Simulation summary

rev-vdW-DF2 on r2SCAN+rVV10 geometries run on one Sb atom on free-standing pristine monolayer 1T-HfSe2 (remark: the same calculation in r2SCAN+rVV10 missed its lab check; may not be converged) finished: binding energy at the global-minimum site with respect to the free atom, positive if bound = 0.79 eV, transition-state energy relative to the isolated atom, for passage through the sheet = 1.57 eV
RPBE on rescaled r2SCAN geometries run on Cu in Fm-3m, Zn_Cu-N_i pair, supercell of 108 sites, pair distance 4.02 Å, 1 shared host neighbour, N with 6 neighbouring Cu (remark: not checked against measurements) finished: binding energy Eb (positive values indicate an attractive interaction) = 0.008 eV
RPBE on r2SCAN+rVV10 geometries run on Ga adatom on free-standing single-layer 1H-MoS2 with a 21.8° tilt boundary of 5- and 7-fold rings containing Mo-Mo bonds (remark: the same calculation in r2SCAN+rVV10 missed its lab check) finished: binding energy at the global-minimum site with respect to the free atom, positive if bound = 2.11 eV, transition-state energy relative to the isolated atom, for passage through the sheet = -1.49 eV, lowest-energy-site energy with respect to an adatom on the pristine monolayer = -1.35 eV, energy relative to an adatom on the pristine sheet at the transition state for passing through = -0.73 eV
RPBE on rev-vdW-DF2 geometries run on one potassium atom on an unsupported 1H-TaS2 monolayer with a pair of sulfur vacancies stacked directly above one another in the two faces (remark: the same calculation in r2SCAN+rVV10 missed its lab check; a lower state that displaces an atom of the sheet isn't counted) finished: binding energy at the global-minimum site with respect to the free atom, positive if bound = 2.79 eV, lowest-energy-site energy with respect to an adatom on the pristine monolayer = 0.21 eV
r2SCAN+rVV10 run on h-BN monolayer, free-standing, with a 21.8° tilt grain boundary of 5- and 7-membered rings with like-atom N-N bonds, and one Li atom (remark: this method missed its lab check) finished: binding energy at the global-minimum site with respect to the free atom, positive if bound = 1.07 eV, transition-state energy relative to the isolated atom, for passage through the sheet = 1.14 eV, relative energy of the deepest site (zero: Li atom in its bulk) = 0.55 eV, relative energy of the pass-through transition state (zero: Li atom in its bulk) = 2.76 eV, lowest-energy-site energy with respect to an adatom on the pristine monolayer = -0.92 eV, energy relative to an adatom on the pristine sheet at the transition state for passing through = 1.29 eV
rev-vdW-DF2 on r2SCAN+rVV10 geometries run on one V atom on free-standing pristine graphene (remark: the same calculation in r2SCAN+rVV10 missed its lab check) finished: binding energy at the global-minimum site with respect to the free atom, positive if bound = 1.26 eV, transition-state energy relative to the isolated atom, for passage through the sheet = 4.90 eV
r2SCAN+rVV10 run on single Bi atom on free-standing monolayer 1H-WS2 with a single W vacancy (remark: this method missed its lab check) finished: binding energy at the global-minimum site with respect to the free atom, positive if bound = 2.90 eV, transition-state energy relative to the isolated atom, for passage through the sheet = -0.76 eV, relative energy of the deepest site (zero: Bi atom in its bulk) = -0.35 eV, relative energy of the pass-through transition state (zero: Bi atom in its bulk) = 1.79 eV, lowest-energy-site energy with respect to an adatom on the pristine monolayer = -2.62 eV, energy relative to an adatom on the pristine sheet at the transition state for passing through = -0.49 eV
HSE06+rVV10 on r2SCAN+rVV10 geometries run on one Mo atom on free-standing monolayer h-BN with a single B vacancy, at 6% biaxial tension (remark: the same calculation in r2SCAN+rVV10 missed its lab check) finished: binding energy at the global-minimum site with respect to the free atom, positive if bound = 9.87 eV, transition-state energy relative to the isolated atom, for passage through the sheet = -9.44 eV, lowest-energy-site energy with respect to an adatom on the pristine monolayer = -9.60 eV, energy relative to an adatom on the pristine sheet at the transition state for passing through = -9.17 eV
RPBE on r2SCAN+rVV10 geometries run on single Ca adatom on substrate-free graphene with a Stone-Wales defect (remark: the same calculation in r2SCAN+rVV10 missed its lab check) finished: binding energy at the global-minimum site with respect to the free atom, positive if bound = 1.44 eV, transition-state energy relative to the isolated atom, for passage through the sheet = 6.26 eV, lowest-energy-site energy with respect to an adatom on the pristine monolayer = -1.08 eV, energy relative to an adatom on the pristine sheet at the transition state for passing through = 6.62 eV
HSE06+rVV10 on r2SCAN+rVV10 geometries run on individual Re atom on a free-standing 1H-MoS2 monolayer in which O occupies one S site of the upper S plane (remark: the same calculation in r2SCAN+rVV10 missed its lab check; a second code binds it more weakly) finished: binding energy at the global-minimum site with respect to the free atom, positive if bound = 3.25 eV, transition-state energy relative to the isolated atom, for passage through the sheet = -0.49 eV
rev-vdW-DF2 on r2SCAN+rVV10 geometries run on single In atom on freestanding 1H-MoSe2 monolayer with two adjacent Se column vacancies (four Se atoms missing) (remark: the same calculation in r2SCAN+rVV10 missed its lab check) finished: binding energy at the global-minimum site with respect to the free atom, positive if bound = 2.47 eV, transition-state energy relative to the isolated atom, for passage through the sheet = -1.78 eV, lowest-energy-site energy with respect to an adatom on the pristine monolayer = -1.41 eV, energy relative to an adatom on the pristine sheet at the transition state for passing through = -0.71 eV
rev-vdW-DF2 on r2SCAN+rVV10 geometries run on Rh adatom on a free-standing 1T-HfSe2 monolayer with a nearest-neighbour Se divacancy across the layer, one vacancy in the top and one in the bottom face (remark: the same calculation in r2SCAN+rVV10 missed its lab check; the empty opening is metastable) finished: binding energy at the global-minimum site with respect to the free atom, positive if bound = 7.03 eV, transition-state energy relative to the isolated atom, for passage through the sheet = -5.80 eV, lowest-energy-site energy with respect to an adatom on the pristine monolayer = -2.35 eV, energy relative to an adatom on the pristine sheet at the transition state for passing through = -1.12 eV
HSE06+rVV10 on r2SCAN+rVV10 geometries run on one Au adatom on unsupported graphene with a tri-vacancy (remark: the same calculation in r2SCAN+rVV10 missed its lab check) finished: binding energy at the global-minimum site with respect to the free atom, positive if bound = 5.12 eV, lowest-energy-site energy with respect to an adatom on the pristine monolayer = -4.81 eV
RPBE on r2SCAN+rVV10 geometries run on one lithium atom on an unsupported 1H-WSe2 monolayer with a pair of selenium vacancies stacked directly above one another in the two faces (remark: the same calculation in r2SCAN+rVV10 missed its lab check) finished: binding energy at the global-minimum site with respect to the free atom, positive if bound = 1.80 eV, lowest-energy-site energy with respect to an adatom on the pristine monolayer = -1.12 eV
r2SCAN+rVV10 run on single In atom on free-standing monolayer 1H-MoTe2 with a single Mo vacancy (remark: this method missed its lab check) finished: binding energy at the global-minimum site with respect to the free atom, positive if bound = 3.63 eV, transition-state energy relative to the isolated atom, for passage through the sheet = -1.76 eV, relative energy of the deepest site (zero: In atom in its bulk) = -0.98 eV, relative energy of the pass-through transition state (zero: In atom in its bulk) = 0.88 eV, lowest-energy-site energy with respect to an adatom on the pristine monolayer = -2.36 eV, energy relative to an adatom on the pristine sheet at the transition state for passing through = -0.50 eV
r²SCAN run on Al in Fm-3m, Ti-O pair (Ti on Al's site and interstitial O), 108-site supercell, 4.33 Å apart, sharing 1 host neighbour, O beside 4 Al (remark: not checked against measurements; the interaction reaches far, so further shells and periodic images may matter) finished: binding energy Eb (positive values indicate an attractive interaction) = 0.096 eV
RPBE on rescaled r2SCAN geometries run on Ta in Im-3m, H_i-N_i defect pair, separated by 3.22 Å, 1 host atom adjacent to both, 4 Ta around H, 6 Ta around N, 108-site supercell (remark: not checked against measurements) finished: binding energy Eb (positive values indicate an attractive interaction) = -0.146 eV
r2SCAN+rVV10 run on single antimony adatom on suspended monolayer WSe2 (1H polytype) without defects (remark: this method missed its lab check) finished: binding energy at the global-minimum site with respect to the free atom, positive if bound = 0.25 eV, transition-state energy relative to the isolated atom, for passage through the sheet = 5.26 eV, relative energy of the deepest site (zero: Sb atom in its bulk) = 2.54 eV, relative energy of the pass-through transition state (zero: Sb atom in its bulk) = 8.05 eV
rev-vdW-DF2 on r2SCAN+rVV10 geometries run on single Mn atom on freestanding graphene with a H-terminated four-atom hole (one C and its three neighbours), one H on each of 6 rim atoms (remark: the same calculation in r2SCAN+rVV10 missed its lab check) finished: binding energy at the global-minimum site with respect to the free atom, positive if bound = 1.05 eV, transition-state energy relative to the isolated atom, for passage through the sheet = -0.57 eV, lowest-energy-site energy with respect to an adatom on the pristine monolayer = -0.85 eV, energy relative to an adatom on the pristine sheet at the transition state for passing through = -0.37 eV
RPBE on r2SCAN+rVV10 geometries run on Mn adatom on free-standing 1H-MoSe2 monolayer with a MoSe_3 vacancy cut from the upper face, one Mo removed with three of its Se neighbours (remark: the same calculation in r2SCAN+rVV10 missed its lab check) finished: binding energy at the global-minimum site with respect to the free atom, positive if bound = 3.71 eV, lowest-energy-site energy with respect to an adatom on the pristine monolayer = -3.54 eV
RPBE on r2SCAN+rVV10 geometries run on one K adatom on free-standing monolayer h-BN with a four-atom hole (one N and its three neighbours) whose 6 rim atoms each carry one H (remark: the same calculation in r2SCAN+rVV10 missed its lab check) finished: binding energy at the global-minimum site with respect to the free atom, positive if bound = -0.04 eV, transition-state energy relative to the isolated atom, for passage through the sheet = 1.74 eV, lowest-energy-site energy with respect to an adatom on the pristine monolayer = -0.04 eV, energy relative to an adatom on the pristine sheet at the transition state for passing through = 1.67 eV
PBEsol on rescaled r2SCAN geometries run on Rh in Fm-3m, substitutional Al-Al pair on Rh sites, 108-site supercell, pair separation 2.82 Å, lattice-site separation 2.69 Å, 4 common host neighbors (remark: the same calculation in r2SCAN missed its lab check on indium's pairs in Cu and Ag) finished: binding energy Eb (positive values indicate an attractive interaction) = -0.168 eV
RPBE on r2SCAN+rVV10 geometries run on single Co adatom on free-standing graphene containing a reconstructed V2(555-777) divacancy (remark: the same calculation in r2SCAN+rVV10 missed its lab check) finished: binding energy at the global-minimum site with respect to the free atom, positive if bound = 1.55 eV, transition-state energy relative to the isolated atom, for passage through the sheet = 0.71 eV, lowest-energy-site energy with respect to an adatom on the pristine monolayer = -1.42 eV, energy relative to an adatom on the pristine sheet at the transition state for passing through = 0.85 eV
HSE06+rVV10 on r2SCAN+rVV10 geometries run on one Pt atom on a substrate-free 1H-MoSe2 single layer with an isolated Se vacancy in the upper atomic plane of Se (remark: the same calculation in r2SCAN+rVV10 missed its lab check) finished: binding energy at the global-minimum site with respect to the free atom, positive if bound = 5.82 eV, transition-state energy relative to the isolated atom, for passage through the sheet = -1.58 eV, lowest-energy-site energy with respect to an adatom on the pristine monolayer = -2.98 eV, energy relative to an adatom on the pristine sheet at the transition state for passing through = 1.26 eV